Calculated properties

## Ca₃Cu₈Ga₃ (space group P1̄, no. 2)
r2SCAN+rVV10 results
N(E) within ~0.4 eV of EF: 0.394 states/eV per atom

## Rh₃Pd (space group P4/mmm, no. 123)
r2SCAN meta-GGA results
N(E) within ~0.4 eV of EF: 1.427 states/eV per atom

## Ru₂CoAl₃ (space group P3̄m1, no. 164), nickel replacing ruthenium, site fraction 1/12
HSE06 hybrid DFT results
N(E) within ~0.4 eV of EF: 0.261 states/eV per atom

## Pd₁₃Pt₂Au₁₈ (space group C2, no. 5), distant pair
GAM results
N(E) within ~0.4 eV of EF: 0.634 states/eV per atom

## Ti₅Pt (space group P2/m, no. 10)
rev-vdW-DF2 results
N(E) within ~0.4 eV of EF: 1.331 states/eV per atom

## RbAgBr₃ (space group I4/m, no. 87), neutral bromine vacancy defect (4-fold site), 30 atoms per supercell
DFT (PBEsol) results
N(E) within ~0.4 eV of EF: 0.298 states/eV per atom

## TaWMo₂Se₈ (space group Cm, no. 8), antimony replacing molybdenum (site 1 of 2), site fraction 1/4
TM results
N(E) within ~0.4 eV of EF: 0.416 states/eV per atom

## (100) TiCu₂ surface (space group Cmcm, no. 63), 7.9 Å thick film
HSE06 hybrid DFT results
N(E) within ~0.4 eV of EF: 0.798 states/eV per atom

## Pt₆Ni₅P (space group Immm, no. 71), palladium replacing nickel (site 3 of 3), with 20% palladium
r2SCAN meta-GGA results
N(E) within ~0.4 eV of EF: 0.892 states/eV per atom
spin polarization near the Fermi level: -53.21 %
net spin magnetisation per cell: 4.989 μ_B
maximum site-projected spin moment: 1.036 μ_B

## In2Al4N3P3 (space group P1), Sn substituting for In (site 1 of 2), 1 in 4
r2SCAN+SOC results
N(E) within ~0.4 eV of EF: 0.129 states/eV per atom

## LaY₅Al₄ (space group P4/mmm, no. 123), neutral lanthanum vacancy defect, 40 atoms per supercell
DFT (PBEsol) results
N(E) within ~0.4 eV of EF: 0.708 states/eV per atom

## Ti₄CoAg₃ (space group P4/mmm, no. 123)
r2SCAN+rVV10 results
N(E) within ~0.4 eV of EF: 0.921 states/eV per atom
spin polarization near the Fermi level: 25.05 %
maximum site-projected spin moment: 1.335 μ_B